Formula  Space group  Case  Method  Remark  Result
cubic Hf6WSi  Pm-3, No. 200  -  BEEF-vdW  -  calculated VBM–CBM gap 0.00 eV
tetragonal Ca2NiAu3Ga4  P-4m2, No. 115  -  r2SCAN  -  unit-cell parameter a 4.215 Å; unit cell dimension c 10.84 Å; calculated density 8.700 g cm⁻³; mean distance to the closest neighbouring atom 2.673 Å
cubic SrZn5  F-43m, No. 216  at the lattice parameters of SrAg5  PBEsol  -  near-Fermi-level density of states (DOS, window half-width ≈ 0.2 eV) 0.394 states/eV per atom; C11 7.40 GPa; C12 44.51 GPa; C44 -10.26 GPa
tetragonal MgGa2Se4  P-42m, No. 111  at the lattice parameters of MgIn2Se4  LDA  -  electron effective mass 0.11 m_e
rhombohedral LaY3Hf4O14  R-3m, No. 166  (0001) in-plane biaxial strain of -1.5%  HSE06  -  average volume per atom 12.9 A^3/atom
Hf2Zr2CN3  R-3m  -  LAK  -  formation energy -1.65 eV per atom
tetragonal CoPt2Zn  P4mm, No. 99  -  HSE06  -  near-Fermi-level density of states (DOS, window half-width ≈ 0.2 eV) 0.296 states/eV per atom; near-EF spin polarization -4.31 %; largest local magnetic moment (spin contribution) 2.344 μB
Ti2FePt  P4/mmm  -  PBEsol  -  Debye characteristic temperature from elastic data 319.5 K
stannite Ag2ZnSiSe4  -  (001) in-plane biaxial strain of -0.5%  HSE06  -  calculated VBM–CBM gap 1.43 eV
monoclinic In2Cu3SnSb3  Cm, No. 8  uniaxial strain ∥ [010]: +3%, transverse dimensions constant  r2SCAN  doubtful: the k-mesh, or the interpolation on it, may be too coarse  strain-induced change in total energy 5.019 meV per atom; axial stress under uniaxial loading (tensile positive) 2.300 GPa
monoclinic Fe9Ge  C2/m, No. 12  nonmagnetic calculation  r2SCAN  doubtful: the cells may differ in a second way, such as a distortion that only some of them made, so their differences needn't come from the stated change  near-Fermi-level density of states (DOS, window half-width ≈ 0.2 eV) 1.046 states/eV per atom
tetragonal Ti8Ru3Cu5  P4mm, No. 99  -  r2SCAN  -  calculated VBM–CBM gap 0.00 eV
tetragonal Ti4NbCo5  P4/mmm, No. 123  P = 12 GPa  PBEsol  -  average volume per atom 12.1 A^3/atom
tetragonal ErIrSi3  I4mm, No. 107  -1.6% axial strain in the [001] direction  SevenNet-l3i5 (machine-learned potential)  -  average volume per atom 17.1 A^3/atom
rhombohedral La4Zn3  R-3, No. 148  -  SCAN+rVV10  doubtful: it includes the strain energy of another functional's geometry  formation energy -0.26 eV per atom
tetragonal Ti4AuAl3  P4/mmm, No. 123  -  SevenNet-l3i5 (machine-learned potential)  -  C44 64.29 GPa; polycrystalline Poisson's ratio ν (Hill average) 0.344; polycrystalline longitudinal elastic wave velocity vl 5.262 km/s; transverse acoustic velocity vT in polycrystalline form 2.568 km/s; Debye characteristic temperature from elastic data 338.0 K
tetragonal Pd6Si  P4/mmm, No. 123  P = 4 GPa  LDA  -  average volume per atom 14.1 A^3/atom
cubic KReF6  Fm-3m, No. 225  +1% axial strain in the [110] direction  PBEsol  doubtful: the average over energy may be far from the value at the Fermi level itself, and can even change the other way  near-Fermi-level density of states (DOS, window half-width ≈ 0.2 eV) 1.018 states/eV per atom
hexagonal Au9InSn2  P-6m2, No. 187  (0001) in-plane biaxial strain of +3%  r2SCAN  -  near-Fermi-level density of states (DOS, window half-width ≈ 0.4 eV) 0.342 states/eV per atom; mean in-plane normal stress in the tension-positive convention 0.229 GPa
Ru2HfGe2  I4/mmm  -  PBEsol  -  formation energy -0.40 eV per atom
rhombohedral Zr2IrNi3  R-3m, No. 166  -  PBEsol+DMFT  -  long-time d-shell moment in the paramagnet (maximum over sites) 0.070 μB; largest instantaneous d-shell magnetic moment 1.052 μB; effective mass enhancement 1.206
cubic NiAl2  Fm-3m, No. 225  -  HSE06  -  near-Fermi-level density of states (DOS, window half-width ≈ 0.2 eV) 0.333 states/eV per atom; Fermi velocity averaged over the Fermi surface 11.78 10⁵ m/s
tetragonal TiNbSb  I4/mmm, No. 139  -  HSEsol+SOC  -  average volume per atom 18.7 A^3/atom
C15 LaFe2  -  -  mBEEF  -  average volume per atom 17.4 A^3/atom